We ran DFT (LDA) on substitutional Sn on the P site (SnP) in BSi2P (I-42d, #122) (1 in 16) (remark: doubtful: it includes the strain energy of another functional's geometry) and found that its substitution energy is 2.7 eV.
We ran rMS-RPBEl on a substitutional Se dopant (SeTe) in tellurium (Pm-3m, #221) (1 in 64) (remark: doubtful: it includes the strain energy of another functional's geometry) and found that its substitution energy is 0.4 eV.
When substitutional Se on the N site (SeN) (site 4 of 4) in hafnium zirconium nitride HfZr7N8 (C2/m, #12) (1 in 24) is calculated with DFT-PBEsol, the substitution energy is 4.1 eV.
We ran AM05 on substitutional Ge on the Al site (GeAl) (8-fold site) in HfNi4Al3 intermetallic (R-3m, #166) (1 in 12) (remark: doubtful: it includes the strain energy of another functional's geometry) and found that its substitution energy is 1.0 eV.
We ran PET-MAD-S 1.6 (machine-learned potential) on substitutional I on the Se site (ISe) (site 1 of 3) in Ge4SSe3 (P2_1, #4) (1 in 12) (remark: doubtful: it includes the strain energy of another functional's geometry) and found that its substitution energy is 0.6 eV.
When Os substituting for Fe (site 3 of 5) in Fe10O11 (P-1) (1 in 20) is calculated with DFT-r2SCAN (remark: not the ground state), the substitution energy is 3.4 eV.
We ran DFT-r2SCAN on substitutional Al on the Ge site (AlGe) in manganese cobalt germanide Mn2CoGe (F-43m, #216) (1 in 8) (remark: doubtful: the run may have ended in a false, metastable or unconverged electronic or spin state) and found that its substitution energy is -0.8 eV.
When substitutional Cd on the Cu site (CdCu) in copper tin antimonide CuSnSb (F-43m, #216) (1 in 8) is calculated with PET-OMat-S+D3(BJ) (machine-learned potential), the substitution energy is 0.4 eV.
We ran DFT (LDA) on substitutional Pd on the Ir site (PdIr) in ZrIr2Zn intermetallic (Fm-3m, #225) (1 in 16) (remark: doubtful: it includes the strain energy of another functional's geometry) and found that its substitution energy is 0.1 eV.
We ran DFT-PBEsol on As substituting for N (next to 3 Sc and 3 Zr) in Sc3Zr5N8 (R-3m) (1 in 16) and found that its substitution energy is 4.6 eV.
We ran PET-OMat-S (machine-learned potential) on a substitutional Be dopant (BeNi) in fcc nickel (1 in 27) and found that its substitution energy is -0.7 eV.
When substitutional Al on the As site (AlAs) (site 1 of 2) in La5As4S (Fmmm, #69) (1 in 12) is calculated with DFT-PBEsol, the substitution energy is 3.5 eV.
When substitutional O on the N site (ON) (site 1 of 3) in Hf2Zr4CN5 (Pmmm, #47) (1 in 20) is calculated with DFT-r2SCAN, the substitution energy is -1.4 eV.
When substitutional Hg on the In site (HgIn) in In2Ga3As4Sb (F222, #22) (1 in 6) is calculated with DFT-r2SCAN, the substitution energy is 0.9 eV.
We ran DFT-HSE06 on substitutional Ir on the Al site (Ir_Al) in V3Al intermetallic (Pm-3n, #223) (1 in 8) (remark: doubtful: it includes the strain energy of another functional's geometry) and found that its substitution energy is -1.7 eV.
We ran DFT-HSE06 on substitutional In on the Cu site (InCu) in L12 PdCu3 (Pm-3m, #221) (1 in 24) (remark: doubtful: it includes the strain energy of another functional's geometry) and found that its substitution energy is -0.9 eV.